DFT results

polar orthorhombic (Pca21) Hf0.5Zr0.5O2 with Bi on 12.5% of the cation sites and compensating vacancies on 3.12% of the O sites, fully relaxed, single Hf14Zr14Bi4O62 SQS by r2SCAN (remark: not checked against measurements) → mean optical permittivity 5.03
vacancy-compensated Bi-doped Hf0.5Zr0.5O2 (monoclinic, P21/c) with 18.8% Bi on cation sites and 4.69% vacancies on O sites, fully relaxed, single Hf13Zr13Bi6O61 SQS by r2SCAN (remark: not checked against measurements) → mean optical permittivity 4.93